Formula  Space group  Case  Method  Remark  Result
Mn2FeCo  P4mm  +0.75% biaxial strain in the (110) plane  DFT-PBE  -  net moment 1.7 μB/atom
Sr₂ZrTiO₆  I4/m  -  DFT-PBE  doubtful: it includes the strain energy of another functional's geometry  energy of formation -3.2 eV/atom
WMoS₂Se₂  P-6m2  -  rev-vdW-DF2  -  shear modulus (Hill average) 39.29 GPa; Young's modulus (Hill average) 95.68 GPa; elastic constant C11 210.8 GPa; elastic constant C12 47.85 GPa; elastic constant C13 12.20 GPa
ordered SnS₁.₂₅Se₀.₇₅  P3m1  -  MACE-MPA-0+D3(BJ) (machine-learned potential)  -  energy of formation -0.5 eV/atom